Formula, Case, Functional, Remark, Result
the reaction CH3CCC(CH3)O* → CH3CCCCH3* + O* on Mo(110), -, RPBE//rev-vdW-DF2, -, activation barrier from the adsorbed reactant 0.24 eV; energy of the transition state relative to the gas-phase reactant -3.06 eV
the reaction Ta(NH3)I4* → Ta(NH2)(HI)I3* on N-terminated ε-TaN(10-11), -, RPBE//rev-vdW-DF2, "only an estimate, as no saddle converged", activation barrier from the adsorbed reactant 1.96 eV
decomposition of adsorbed SiH2N(C(CH3)(NCH(CH3)2))(CH(CH3)2) to adsorbed SiHN(C(CH3)(NCH(CH3)2))(CH(CH3)2) and an adsorbed hydrogen atom on the Co/Si-terminated (110) surface of CoSi2, -, r²SCAN+rVV10//rev-vdW-DF2, the same calculation in rev-vdW-DF2 missed its lab check, activation barrier from the adsorbed reactant 0.26 eV
"loss of one H atom from adsorbed CHOH to the Al/Sc-terminated Al3Sc(111) surface, leaving COH* and H*", -, optB88-vdW//rev-vdW-DF2, the same calculation in rev-vdW-DF2 missed its lab check, activation barrier from the adsorbed reactant 1.36 eV
"decomposition of adsorbed SiClN(C(CH3)(NCH(CH3)2))(CH(CH3)2) to adsorbed N,N'-diisopropylacetamidinate and adsorbed SiCl on the Ni termination of δ-Ni2Si(100) (indexed with b < a < c)", "iPr-amd: N,N'-diisopropylacetamidinate", rev-vdW-DF2, this method missed its lab check, activation barrier from the adsorbed reactant 0.68 eV
the reaction HCl* → Cl* + H* on Si-terminated TaSi2(10-12), -, rev-vdW-DF2, this method missed its lab check, activation barrier from the adsorbed reactant 0.09 eV; energy of the transition state relative to the gas-phase reactant -0.15 eV
the reaction SiFCH3* → CH3* + SiF* on Ir(111), -, optB88-vdW//rev-vdW-DF2, the same calculation in rev-vdW-DF2 missed its lab check, activation barrier from the adsorbed reactant 0.49 eV
the reaction CH3N(CH)N* → CH3NN* + CH* on Pt(111), -, optB88-vdW//rev-vdW-DF2, the same calculation in rev-vdW-DF2 missed its lab check, activation barrier from the adsorbed reactant 0.75 eV